Simulation summary

cubic diamond (C), S–S complex (S_C–S_C), charge +1, spin 1/2, about C2h symmetry, nucleus: C with 4 C at 1.51 to 1.56 Å, 2.56 Å from the atom with the most spin, mean of 4 alike by HSE06 => isotropic ¹³C hyperfine coupling constant 9.91 MHz, dipolar ¹³C hyperfine coupling constant T (A∥ = a_iso + 2T) 1.65 MHz, site spin magnetisation (Voronoi-cell integration) 0.013 electrons, PAW-sphere s spin population of the atom 0.001 electrons, PAW-sphere p spin population of the atom 0.005 electrons